Computed values

When a 2D form of InGaSe₂ is calculated with r²SCAN (remark: doubtful), the electron affinity χ is 4.22 eV.
When a 2D form of BiIn₂SbTe₆ (-2% uniaxial strain along a shortest lattice vector) is calculated with HSEsol (remark: doubtful: the step to a band edge, which was taken from another method's bands, may not hold here), the electron affinity χ is 5.03 eV.
When a sheet of MoWS4 (+1.5% biaxial strain in its plane) is calculated with GGA-PBEsol, the electron affinity χ is 4.26 eV.
When a 2D form of ZrSnSSe₃ is calculated with GGA-PBE (remark: doubtful), the electron affinity χ is 5.87 eV.
We ran PBEsol+SOC on a 2D form of GaSBr and found that its electron affinity χ is 4.86 eV.
When a 2D form of Ga₂SeS is calculated with rSCAN (remark: doubtful), the electron affinity χ is 3.81 eV.
We ran GGA-PBEsol on a 2D form of WSSe (-1% biaxial strain in its plane) (remark: doubtful) and found that its electron affinity χ is 3.99 eV.
We ran GGA-PBE on a 2D form of GeBi₂STe₃ (+4.5% uniaxial strain in its plane, at right angles to a shortest lattice vector, other dimensions held) (remark: doubtful) and found that its electron affinity χ is 5.22 eV.
We ran HSEsol on a 2D form of Al₂SeS and found that its electron affinity χ is 3.82 eV.
When a 2D form of Zr₂SSe₃ is calculated with GGA-PBE, the electron affinity χ is 5.52 eV.
When a 2D form of Zr₃Se₅S is calculated with GGA-PBEsol, the electron affinity χ is 5.20 eV.
When a 2D form of Ga₂TeSe (+2% uniaxial strain in its plane, at right angles to a shortest lattice vector) is calculated with HSE06@PBE (remark: doubtful), the electron affinity χ is 4.07 eV.
When a sheet of GeSe (+3% uniaxial strain along a shortest lattice vector) is calculated with revTPSS (remark: doubtful: the k-points may have missed a band edge, or a crossing of bands), the electron affinity χ is 3.48 eV.
We ran GGA-PBEsol on a 2D form of lead monoxide (+1% uniaxial strain along a shortest lattice vector) and found that its electron affinity χ is 2.05 eV.
We ran HSE06@PBE on a sheet of WMo3O12 (-1% biaxial strain in its plane) (remark: doubtful) and found that its electron affinity χ is 6.70 eV.
When a 2D form of tin(IV) sulfide is calculated with LAK, the electron affinity χ is 5.02 eV.